Task: estimate the HSE06 on r2SCAN+rVV10 geometries result for Ca-Ta codoped zincblende GaN with 4.17% and 2.08% of the cations replaced, respectively (stress-free, one quasi-random Ga45Ca2TaN48 cell) (remark: not checked against measurements).
Answer: energy relative to the wurtzite phase 36.0 meV per formula unit

Task: estimate the PBE0-D3(BJ)//ωB97X-D3(BJ) result for the reaction Mo(CO)(NH3)(g) + e⁻ → Mo(CO)(g) + NH3⁺(g) + 2e⁻ (remark: not checked against measurements).
Answer: thermodynamic threshold (T = 0 K) 11.18 eV

Task: estimate the transition-state theory on ωB97M(2)//PBE0-D3(BJ) result for the gas-phase reaction TiEt(NMe2)3 → TiH(NMe2)3 + C2H4 (remark: not checked against measurements).
Answer: lg(k∞/s⁻¹) at T = 200 °C -4.9, lg(k∞/s⁻¹) at T = 300 °C -1.8 and lg(k∞/s⁻¹) at T = 400 °C 0.4

Task: estimate the transition-state theory on HSE06-D3(BJ)//r2SCAN+rVV10 result for the reaction SiH4(g) → SiH3* + H* (dissociative adsorption) at the two atoms of one dimer (bare Si and bare Si) on clean Si(001)-(2×1) with a single substitutional As in the top layer, at the nearest equivalent site not directly bonded to the reaction site (2.36 nm² cell) (remark: r2SCAN+rVV10 missed its lab check on barriers).
Answer: lg(k/s⁻¹), adsorbed state → TS, at 800 °C 10.5 and lg(k/s⁻¹), adsorbed state → TS, at 1000 °C 10.8

Q: What does r2SCAN+rVV10 on rev-vdW-DF2 geometries give for an ordered monolayer of the phosphonic acid C18H39O3P (R-PO(OH)2 → RPO3* + H2, R = octadecyl) on (111) face of bare copper (5.21 molecules per nm², 2 per cell) (remark: not checked against measurements; includes a rearrangement of the surface)?
A: The SAM formation energy per molecule vs the unfunctionalized surface and gas-phase precursor (negative if exothermic) is -2.17 eV.

Q: What does PBEsol give for anatase TiO2 ((001) film at -0.5% biaxial strain, space group I41/amd, the ideal anatase cell's axes a ≤ b, single domain at 0 K and fixed strain) (remark: the same calculation in r2SCAN+rVV10 missed its lab check)?
A: The secant permittivity along the film normal between ±1 MV/cm is 29.7, the through-thickness polarization induced by a 1 MV/cm field is 2.54 μC/cm² and the electrostatic energy density stored at 1 MV/cm along the film normal is 1.27 J/cm³.

Task: estimate the LAK + Boltzmann transport with a constant mean free path result for ScNiC2 [P4/nmm] (r2SCAN structure) (remark: not checked against measurements).
Answer: transverse Lorentz-force magnetoresistance Δρ/ρ (mean over three axes, B × MFP = 100 T nm) 0.79 %, transverse Lorentz-force magnetoresistance Δρ/ρ (mean over three axes, B × MFP = 1000 T nm) 23 %, orbital LMR at B × MFP = 100 T nm (mean of three axes) 0.42 % and orbital LMR at B × MFP = 1000 T nm (mean of three axes) 8.6 %

Q: What does PBEsol give for magnesium-doped HfO2 in the polar Pca2_1 phase, Mg on 3.12% of cation sites with compensating V_O on 1.56% of O sites (stress-free, one quasi-random Hf31MgO63 cell, single domain, axis 1 the long one and 3 along the polarization as counted from fluorite) (remark: not checked against measurements)?
A: The d33 is -1.7 pm/V, the d31 is -2.5 pm/V, the d32 is -2.1 pm/V, the d15 is -2.7 pm/V, the d24 is 7.6 pm/V and the d33,f with in-plane substrate clamping, along c is -3.13 pm/V.

Task: estimate the PBE0-D3(BJ)/SMD//B3LYP-D4 result for Si–O bond cleavage in Si(OH)F2-OSiH3 (a cluster model of SiO2) by F⁻ in aqueous solution (no further explicit waters, etchant at 1 mol/L, associative path) (remark: this method missed its lab check; with so few waters the separated reactants lie too high, so the etchant seems too reactive).
Answer: ΔG of the reactant complex vs. separated reactants (25 °C) -66.1 kJ mol⁻¹, first transition-state free energy with respect to infinitely separated reactants (silicon–fluorine bond formation and hydrogen transfer, 25 °C) -29.7 kJ mol⁻¹, free energy of the adduct intermediate relative to the isolated reactants at 25 °C -91.9 kJ mol⁻¹, Gibbs free energy of TS2 (Si–O bond cleavage with H transfer) relative to the separated reactants at 25 °C -3.9 kJ mol⁻¹ and product-complex free energy at 25 °C, referenced to the free reactants -54.9 kJ mol⁻¹

Q: What does PBEsol give for O_i migration in Pt [Fm-3m] (path: the lowest for long-range travel)?
A: The Em is 1.60 eV.

Q: What does r2SCAN on r2SCAN+rVV10 geometries give for a surface Zn atom (bonded to 3 O, and to Cl of the adsorbate; 1.7 Å below the adsorbate-free surface's top heavy atom) beside intact adsorbed AlCl3 on clean surface of InGaZnO4 in the amorphous phase (coverage 0.86 per nm²) (remark: one small patch, and a learned potential made the glass)?
A: The net Bader charge of the zinc atom in the ground state is 1.25 e and the Q_Bader of Zn (final state, incl. core-hole charge) is 1.83 e.

Q: What does PBE0-D3(BJ)//ωB97X-D3(BJ) give for the gas-phase addition MoO2(acac)2 + H2O → MoO(acac)2(OH)2 (acac: acetylacetonate) (remark: not checked against measurements)?
A: The ΔH_rxn at 298 K is 52.5 kJ mol⁻¹.

Task: estimate the HSE06 result for the point defect C_O in cuprite (Cu2O) (remark: a charge may not be stable).
Answer: most positive thermodynamically stable charge state 1 e

Q: What does HSE06 give for H_Te in free-standing monolayer 2H-MoTe2?
A: The most stable charge state for EF at midgap is 0.00 e, the maximum stable defect charge q_max is 1 e and the lower end of the range of stable charges is -1 e.

Q: What does optB88-vdW//r2SCAN+rVV10 give for the reaction O-H* + B2H6 → O-BH2* + BH3* + H2 (with further changes of bonds) on a-SiO2 with a surface OH coverage of 4.1 per nm² (1.45 nm² cell) (remark: r2SCAN+rVV10 missed its lab check on barriers; one patch of a glass that a learned potential made; other bonds change too; the slab has a lower form)?
A: The activation barrier relative to the adsorbed state is 0.97 eV and the saddle-point energy relative to the isolated reactants is 0.46 eV.

Task: estimate the ωB97X-D3(BJ) result for gaseous Hf(NH2)(NMe2)⁺ (doublet, cation of: amido(dimethylamido)hafnium).
Answer: minimum center–ligand bond length r(Hf–N) 1.948 Å, longest center-to-ligand Hf–N distance 1.969 Å and θ(N–Hf–N) 113 deg